Computed values

compound	space group	system	method	remark	result
LiVCl3	#161	transition: Curie	r2SCAN+U fit to orders	-	Curie-Weiss temperature by the fit to orders 24 K; magnon bandwidth by the fit to orders 8 meV; spin-wave stiffness by the fit to orders 16 meV Å²
NaSr2Fe2O6	#139	-	r²SCAN	the magnetic order is undecided	largest atomic moment 3.30 μB; magnetisation 0.00 T; size of the spin polarisation at Fermi level 0.0 %
Li6Mn5O12	#162	-	r2SCAN+U	-	formation energy -2.1 eV/atom
W2O3F6	#5	-	r2SCAN+U+rVV10	-	formation energy -2.6 eV/atom
Zr4Os5Al	R-3m	-	GGA-PBE	-	density 13.15 g/cm³; energy above competing phases 19 meV/atom; cohesive energy 7.53 eV/atom; states at Fermi level 0.29 per eV per atom
Li2ClF	R-3m	-	r²SCAN	-	volume 12 Å³/atom
Ca2CrF6	#65	-	GGA-PBE	-	formation energy -3.3 eV/atom
Rb2Be3(CN2)4	#5	-	r²SCAN	-	formation energy -0.6 eV/atom